| compound | case | method | remark | result |
|---|---|---|---|---|
| bixbyite yttrium oxide | H in an interstitial position, net magnetization 0 μB (q = +1), 1 μB (q = 0) | r2SCAN | one charge is never the lowest (negative U); the host also self-traps holes; from an extrapolated curve; such barriers missed their lab check, and real ones can be far lower | Marcus capture barrier (hole capture at charge 0) 1.96 eV |
| normal spinel magnesium aluminate | Rh substituting for Al | HSE06 | this charge state isn't settled | distance from the Rh atom to its nearest neighbour, O (charge -1) 2.07 Å; displacement of the Rh atom from the lattice site (charge -1) 0.00 Å; distance from the Rh atom to its nearest neighbour, O (charge -2) 2.09 Å; displacement of the Rh atom from the lattice site (charge -2) 0.01 Å |